triclinic Cu7ZnAl4 (P-1, no. 2)
functional: r²SCAN
average Bader volume of Cu: 14.8 Å³
average Bader volume of Zn: 13.6 Å³
average Bader volume of Al: 8.5 Å³

monoclinic Ag3Zn2 (C2/c, no. 15)
functional: r²SCAN
average Bader volume of Ag: 17.5 Å³
average Bader volume of Zn: 13.6 Å³

BaCa2MgZn4 (R-3m)
functional: r²SCAN
average Bader volume of Ba: 33.4 Å³
average Bader volume of Ca: 15.7 Å³
average Bader volume of Mg: 10.6 Å³
average Bader volume of Zn: 34.5 Å³

K2RhH2F8 (P21/c)
functional: r²SCAN
average Bader volume of K: 19.2 Å³
average Bader volume of Rh: 10.5 Å³
average Bader volume of H: 1.0 Å³
average Bader volume of F: 16.1 Å³

β′-lithium zirconium phosphate
functional: r²SCAN
average Bader volume of Li: 3.4 Å³
average Bader volume of Zr: 10.1 Å³
average Bader volume of P: 2.8 Å³
average Bader volume of O: 17.2 Å³

tetragonal CePd6Cd (P4/mmm, no. 123)
functional: r²SCAN
average Bader volume of Ce: 16.5 Å³
average Bader volume of Pd: 17.0 Å³
average Bader volume of Cd: 15.1 Å³

Ca3RhIn (Fmmm)
functional: r²SCAN
average Bader volume of Ca: 16.2 Å³
average Bader volume of Rh: 38.7 Å³
average Bader volume of In: 47.5 Å³

orthorhombic Ba3Ag3In2 (Cmcm, no. 63)
functional: r²SCAN
average Bader volume of Ba: 31.8 Å³
average Bader volume of Ag: 32.8 Å³
average Bader volume of In: 31.3 Å³

trigonal BiScOsO6 (P-31c, no. 163)
functional: r²SCAN
average Bader volume of Bi: 17.5 Å³
average Bader volume of Sc: 8.3 Å³
average Bader volume of Os: 10.2 Å³
average Bader volume of O: 13.6 Å³

fluorite-type NbH2 (Fm-3m)
functional: r²SCAN
average Bader volume of Nb: 13.5 Å³
average Bader volume of H: 5.0 Å³

cubic WMnRuAl (F-43m, no. 216)
functional: r²SCAN
average Bader volume of W: 15.1 Å³
average Bader volume of Mn: 12.9 Å³
average Bader volume of Ru: 20.1 Å³
average Bader volume of Al: 5.4 Å³

orthorhombic NbPt4 (Imma, no. 74)
functional: r²SCAN
average Bader volume of Nb: 11.8 Å³
average Bader volume of Pt: 17.0 Å³

monoclinic yttrium monosilicide (P21/m, no. 11)
functional: r²SCAN
average Bader volume of Y: 16.8 Å³
average Bader volume of Si: 26.6 Å³

orthorhombic Sr2Au3Zn5 (Ibam, no. 72)
functional: r²SCAN
average Bader volume of Sr: 19.0 Å³
average Bader volume of Au: 28.1 Å³
average Bader volume of Zn: 17.3 Å³

rhombohedral gadolinium scandate (R-3, no. 148)
functional: r²SCAN
average Bader volume of Gd: 14.8 Å³
average Bader volume of Sc: 8.6 Å³
average Bader volume of O: 14.5 Å³

tetragonal BaCu2Sb2 (P4/nmm, no. 129)
functional: r²SCAN
average Bader volume of Ba: 25.9 Å³
average Bader volume of Cu: 16.6 Å³
average Bader volume of Sb: 29.5 Å³

rhombohedral Mg2HfZn9 (R-3m, no. 166)
functional: r²SCAN
average Bader volume of Mg: 6.4 Å³
average Bader volume of Hf: 17.6 Å³
average Bader volume of Zn: 17.4 Å³

CaNi6Sb4 (P-6m2)
functional: r²SCAN
average Bader volume of Ca: 13.2 Å³
average Bader volume of Ni: 13.5 Å³
average Bader volume of Sb: 21.7 Å³

tetragonal K5Pr4Si4O16F (I-4, no. 82)
functional: r²SCAN
average Bader volume of K: 17.5 Å³
average Bader volume of Pr: 16.9 Å³
average Bader volume of Si: 2.8 Å³
average Bader volume of O: 15.3 Å³
average Bader volume of F: 13.1 Å³

orthorhombic BaPd3Sb (Imma, no. 74)
functional: r²SCAN
average Bader volume of Ba: 27.5 Å³
average Bader volume of Pd: 22.5 Å³
average Bader volume of Sb: 25.3 Å³

CaScAu2 (P4/mmm)
functional: r²SCAN
average Bader volume of Ca: 12.5 Å³
average Bader volume of Sc: 11.9 Å³
average Bader volume of Au: 29.8 Å³

monoclinic Y3Au3Ga8 (C2/m, no. 12)
functional: r²SCAN
average Bader volume of Y: 15.9 Å³
average Bader volume of Au: 25.2 Å³
average Bader volume of Ga: 17.8 Å³

rhombohedral NaNpPo2 (R-3m, no. 166)
functional: r²SCAN+rVV10
average Bader volume of Na: 10.4 Å³
average Bader volume of Np: 25.1 Å³
average Bader volume of Po: 52.1 Å³

monoclinic Ga2Se2S (Cc, no. 9)
functional: r²SCAN
average Bader volume of Ga: 13.9 Å³
average Bader volume of Se: 32.9 Å³
average Bader volume of S: 28.3 Å³